Simulation summary

| Formula | Symmetry | Case | expt. | Method | Result |
|---|---|---|---|---|---|
| ScOsGe | P-62m | - | - | Meep, on r²SCAN | wire-grid polarisation extinction ratio for 365 nm light 45.6 dB; transmission of the wire grid at 365 nm 61 % |
| ScAl2C2 | P-3m1 | spin-orbit: if heavy | - | r²SCAN | r2SCAN logarithmically averaged phonon energy ħω_log, with the spin-orbit coupling correction if any 32.0 meV; r2SCAN London penetration depth λL in the clean limit, including any SOC correction 48 nm; coherence length ξ of the defect-free superconductor from r2SCAN, with any correction for spin-orbit interaction 2089 nm; λ⟨ω²⟩ (r2SCAN, with any SOC correction) 622 meV² |
| Pb3Y2Si3O12 | P6_3/m | - | - | r²SCAN | formation energy from the elements -2.80 eV/atom |
| Li3AlP2 | Cmce | - | Li3AlP2 (orthorhombic): density = 1.9 g/cm³ | r²SCAN | ρ 1.86 g/cm^3; cohesive energy (E_coh) 3.38 eV/atom |